DFT (PBEsol) predicts that NbRuGe (space group P-6m2, #187) has a bulk elastic modulus of 228 GPa.
r2SCAN meta-GGA gives TiRh3In2 (space group P4/mmm) a bulk elastic modulus of 177 GPa.
rVV10 predicts that ordered Sn0.75Ge0.25SSe (space group Pm, #6) has a bulk elastic modulus of 36 GPa.
DFT (PBEsol) gives CsCl-type YRh a bulk elastic modulus of 122 GPa.
PET-OMAD-S (machine-learned potential) gives SrGaN (space group P4/nmm, #129) a bulk elastic modulus of 69 GPa.
PET-OMat-S (machine-learned potential) gives Cr2GaN (space group R3m, #160) a bulk elastic modulus of 151 GPa.
Stillinger-Weber (force field) predicts that HgZn2S2Te (space group Imm2) has a bulk elastic modulus of 78 GPa.
DFT (PBEsol) predicts that PbBiAsO5 (space group P-1, #2) has a bulk elastic modulus of 31 GPa.
PET-OMat-S (machine-learned potential) gives Ca4Rh2Zn3 (space group C2/m, #12) a bulk elastic modulus of 40 GPa.
DFT (PBEsol) predicts that In2Sn7 (space group P-31m) has a bulk elastic modulus of 52 GPa.
r2SCAN meta-GGA predicts that Y2Ge2O7 (yttrium pyrogermanate) (space group C2/m, #12) has a bulk elastic modulus of 133 GPa.
DFT (PBEsol) gives Mg4La2PtPd (space group Amm2, #38) a bulk elastic modulus of 62 GPa.